Simulation summary

With DFT-r2SCAN, we obtain for an O atom (bonded to 1 In, 1 Ga and 2 Zn; 2.95 Å from the defect) at an O vacancy holding one H (charge +1; as H on metal; the missing O was bonded to 1 In, 1 Ga and 2 Zn; nearest metals Zn at 1.8 Å, In at 2.2 Å, Zn at 2.3 Å, Zn at 3.0 Å and Ga at 3.1 Å) in amorphous InGaZnO4 (cooled at 3 K/ps) (remark: not checked against measurements; a learned potential made the glass; without the cell's charged background, about 0.2 eV higher per unit of positive charge; with the core hole its sign may differ) an initial-state O 1s binding-energy shift (relative to its element's mean in the defect-free film) of 0.18 eV and an initial-state O 1s binding-energy shift (relative to the same atom without the defect) of 0.06 eV. With HSE06-D3(BJ)//r2SCAN+rVV10, we obtain for the reaction [C5H7O2]* + Hf(OtBu)4 → OtBu* + [C5H7O2]Hf(OtBu)3* (Hf(OtBu)4 = tetrakis(tert-butoxo)hafnium) at a full inhibitor layer of acetylacetone (enol) (bound by Hacac + OH* → C5H7O2* + H2O; 3.3 per nm²), less one molecule per cell, on amorphous HfO2 with 6.7 OH per nm² (1.19 nm² cell) (remark: not checked against measurements; an unconfirmed saddle; crowded by its periodic images; one patch of a glass that a learned potential made) an activation barrier (from the adsorbed state) of 1.93 eV. With rev-vdW-DF2, we obtain for *RuF2 → *RuF + *F over Ru(0001) (remark: this method missed its lab check) an activation barrier from the adsorbed reactant of 0.16 eV. Calculations on cyclo[C(CH2)CHCHCHCHCH] adsorbed on Mo(110) precovered with 9.1 O per nm² (1.75 nm² cell) with RPBE//rev-vdW-DF2 (remark: the same calculation in rev-vdW-DF2 missed its lab check on clean surfaces) yield a formation energy (against CH4(g) and H2(g)) of 8.62 eV. With ωB97M-V//ωB97X-D3(BJ), we obtain for the gas-phase dissociation of the weakly bound complex BH3(PH3)⁻ into BH2(PH3) and H⁻ (remark: not checked against measurements; the ion is at best metastable; a dipole-bound anion wouldn't show in this basis) a dissociation energy at 0 K of 2.95 eV. Calculations on a C atom (in C4H10Al; bonded to 3 H and C; 2.7 Å above the adsorbate-free surface's top heavy atom) of the adsorbed product of the step O-H* + AlEt3 → O-AlEt2* + C2H6 on (101) face of alpha-cristobalite SiO2 carrying 4.9 hydroxyls per square nanometre as single silanols (coverage 0.61 × 10¹⁴ cm⁻²) with HSE06 ΔSCF on r2SCAN+rVV10 geometries (remark: its lab check passed, but had no case like this; the product may have lower forms) yield a core-level C 1s binding energy (from the vacuum level of the adsorbate-free surface, calibrated to one measured line) of 289.93 eV. With DFT-r2SCAN, we obtain for an O atom (bonded to 3 In and 1 Zn; 3.11 Å from the defect) at an O vacancy (charge +2; the missing O was bonded to 4 In; nearest metals In at 2.1 Å, In at 2.2 Å, In at 2.4 Å, In at 2.8 Å and In at 3.6 Å) in amorphous In-Zn oxide (In:Zn = 5:1) (remark: such values missed their lab check; a learned potential made the glass) a quadrupole coupling C_Q of ¹⁷O of 4.59 MHz and a field-gradient asymmetry η of 0.78. Calculations on an O atom (bonded to 1 In, 1 Ga and 1 Zn; 2.98 Å from the defect) at an O vacancy holding one H (charge -1; as H on metal; the missing O was bonded to 2 In and 1 Ga; nearest metals In at 1.4 Å, In at 1.8 Å, Ga at 2.3 Å, Zn at 3.4 Å and Zn at 3.4 Å) in amorphous In-Ga-Zn oxide (In:Ga:Zn = 1:3:2) with DFT-r2SCAN (remark: such values missed their lab check; a learned potential made the glass; metals trap two of the electrons, and in HSE06 such forms are almost never as stable as charge +1) yield a quadrupole coupling C_Q of ¹⁷O of -4.61 MHz and a field-gradient asymmetry η of 0.63. Calculations on a 3-atom aluminum cluster supported on hydroxylated α-Al2O3(0001) bearing 15.3 bridging OH per square nanometre (not reacted with the substrate) with rev-vdW-DF2 (remark: the same calculation in r2SCAN+rVV10 missed its lab check; may include a change of the surface itself; rests on an intact structure that is metastable against reacting with the surface) yield an energy of the heaped or upright form less the flat-lying form of -0.83 eV. With DFT-PBEsol, we obtain for the band of the scissor of SiH2 bonded to Cl and Si (one mode per cell) at the reacting site after the step SiH3Cl(g) → SiH2Cl* + H* (at the two atoms of one dimer (bare Si and bare Si)) on clean Si(001)-2×1 (2.4 nm² cell) (remark: not checked against measurements; the product may have lower forms) an infrared intensity (per cell, field normal to the surface) of 24 km/mol. Calculations on an O atom (bonded to 3 In and 1 Ga; 3.94 Å from the defect) at interstitial H (charge -1; as a hydroxyl; nearest metals Ga at 2.4 Å, Zn at 2.6 Å, Zn at 2.8 Å, In at 2.9 Å and Ga at 3.0 Å) in amorphous In-Ga-Zn oxide (In:Ga:Zn = 4:2:3) with HSE06 on r2SCAN geometries (remark: such values missed their lab check; a learned potential made the glass; metals trap two of the electrons, and in HSE06 such forms are almost never as stable as charge +1) yield a quadrupole coupling C_Q of ¹⁷O of 1.94 MHz. With B3LYP-D4/C-PCM, we obtain for the first intermediate in the aqueous cleavage of the Ti-N bond of Ti(OH)3-NHTi(OH)3 (a cluster model of the oxidised surface of a nitride of Ti) by two HF (3 further explicit waters, etchant at 1 mol/L, its parts already together, a path on which the metal first binds the new group; at this point: with the bond whole and a new group other than water on the metal) a Ti-N distance (bond to the leaving group) of 2.123 Å, a Ti-F distance (new bond) of 1.884 Å and an angle between the new bond and the bond to the leaving group of 87 degrees.